Computed values

formula; space group; system; functional; remark; result
non-crystalline Al₂O₃ with 7.2 surface OH groups per square nanometer; -; "reaction Mo(CO)6 → Mo(CO)5* + CO at a full inhibitor layer of ethanol (bound by EtOH + OH* → C2H5O* + H2O; 5.4 per nm²), 1.11 nm² cell"; HSE06-D3(BJ)//r2SCAN+rVV10; "not checked against measurements; a higher saddle may lie on the way; a surface atom is drawn up, over an unknown barrier; an unconfirmed saddle; one patch of a glass that a learned potential made; the slab has a lower form"; "transition-state level, with the zero of energy at the separated reactants 2.38 eV; activation energy from the adsorbed state 2.99 eV"
dangling bond on a silicon atom with two Si and one O nearest neighbors, in the vicinity of the HfO₂/Si(001) interface; -; 0.4 Å into the Si from interface 1, the upper (001) face of Si against HfO2, total charge +1, reaction: Si-H + H on an anion → bare Si + H2; HISS; "one path at one site in one model; the end was held apart, and is no minimum; a doubtful saddle; no saddle lies above both ends; more than one step, with one saddle converged; the same calculation in HSE06 missed its lab check"; reverse reaction barrier 0.00 eV
hexagonal InTaS₂; P-6m2; -; r2SCAN + Boltzmann transport with electron-phonon scattering; "this method missed its lab check on Hall coefficients for a constant mean free path; so anisotropic that a polycrystal's value can lie far from the mean"; "normal Hall coefficient at 295 K (low field along a, negative for n-type conduction) 5.34 ×10⁻¹⁰ m³/C; RH (ordinary, B → 0, B ∥ c, T = 295 K, negative if electron-like) 1.41 ×10⁻¹⁰ m³/C; orientation-averaged normal Hall coefficient at 295 K (low field, negative for n-type conduction) 4.03 ×10⁻¹⁰ m³/C; μ_Hall (295 K, e-ph scattering only, from direction-averaged quantities) 9.3 cm2/V·s"
amorphous SiO2 with 4.1 OH per nm²; -; "MoO2Cl2 adsorbed on a full inhibitor layer of aniline (bound by aniline + OH* → C6H6N* + H2O; 3.4 per nm²), 1.45 nm² cell, gas at 10 Pa"; transition-state theory on optB88-vdW//r2SCAN+rVV10; "not checked against measurements; one patch of a glass that a learned potential made; the slab has a lower form; with estimated vibrations"; log10 of the equilibrium site occupancy (fraction of sites) by the intact molecule at 400 °C, neglecting reactions -8.1